First-principles data

H/Si(110) (H-capped everywhere but the reacting site), band of the Si-H stretch of SiH bonded to Ge and two Si (one mode per cell) beside the reacting site before the step SiH3CH3(g) → SiH2CH3* + H* (at two bonded surface atoms (bare Ge and bare Ge)), in-plane cell area of 1.3 nm² by rev-vdW-DF2 → average length of the stretching bonds 1.511 Å
β-Si3N4(0001) with surface densities of 6.0 nm⁻² for NH2 and 6.0 nm⁻² for NH, band of the N-C stretch of CH2 bonded to C and N (mixed with the rock of CH3 bonded to C; C-C stretch of CH3 bonded to C; one mode per cell) at the reacting site after the step N-Hf(NH2)(NEtMe)2* + NH3 → N-Hf(NH2)2(NEtMe)* + HNEtMe (earlier: Hf(NEtMe)4 binds at N-H and loses NEtMe as HNEtMe, then NH3 replaces the grafted group's NEtMe with NH2, releasing HNEtMe), in-plane cell area of 1.5 nm² by rev-vdW-DF2 (remark: the product may have lower forms) → average length of the stretching bonds 1.456 Å
clean (0001) surface of ruthenium, band of the C-C stretch of CH bonded to two C and Ru (the highest in wavenumber of 5 such; 2 modes per cell) at the reacting site after the step RuCp2 → Ru(C5H5)* + C5H5*, in-plane cell area of 1.0 nm² by GGA-PBEsol (remark: the product may have lower forms) → average length of the stretching bonds 1.429 Å
amorphous SiO2 surface with 4.1 OH groups per nm², band of the antisymmetric Si-O stretch of O bonded to C and Si (mixed with the O-C stretch of CH3 bonded to O; one mode per cell) at the reacting site after the step O-H* + SiPh(OMe)3 → O-SiPh(OMe)2* + MeOH, in-plane cell area of 1.5 nm² by GGA-PBEsol (remark: one small patch, and a learned potential made the glass; the product may have lower forms) → average length of the stretching bonds 1.641 Å
clean (110) surface of molybdenum, band of the symmetric C-H stretch of CH3 bonded to Si (one mode per cell) at the reacting site after the step SiMe3(NMe2) → SiMe3* + NMe2*, in-plane cell area of 1.1 nm² by r2SCAN+rVV10 (remark: the product may have lower forms) → average length of the stretching bonds 1.096 Å, Cartesian interatomic force constant along the bond 29.7 eV/Å²
hydroxylated α-Al2O3(0001) slab bearing 15.3 bridging OH per square nanometer of surface, band of the O-H stretch of hydrogen-bonded OH bonded to two Al (the lower in wavenumber of 2 such; one mode per cell) at the reacting site after the step O-H* + MoOCl4 → O-MoOCl3* + HCl, in-plane cell area of 1.4 nm² by GGA-PBEsol (remark: the product may have lower forms) → average length of the stretching bonds 0.989 Å
amorphous InGaZnO4 surface with 6.9 OH groups per nm², band of the Ga-O stretch of O bonded to Ga and Mo (mixed with the Mo-O stretch of O bonded to Ga and Mo; one mode per cell) at the reacting site before the step O-MoO2Cl* + H2O → O-MoO2(OH)* + HCl (earlier: MoO2Cl2 binds at O-H and loses Cl as HCl), in-plane cell area of 1.2 nm² by rev-vdW-DF2 (remark: one small patch, and a learned potential made the glass) → average length of the stretching bonds 1.846 Å
aminated monoclinic-phase HfO2(001) surface with 3.8 nm⁻² bridging NH2 plus 3.8 nm⁻² bridging OH, band of the Hf-N stretch of NH bonded to two Hf and Mo (mixed with the antisymmetric Hf-O stretch of OH bonded to two Hf; bend of OH bonded to two Hf and Mo; one mode per cell) at the reacting site after the step N-H* + MoO2Cl2 → N-MoO2Cl* + HCl, in-plane cell area of 1.1 nm² by rev-vdW-DF2 (remark: the product may have lower forms) → average length of the stretching bonds 2.167 Å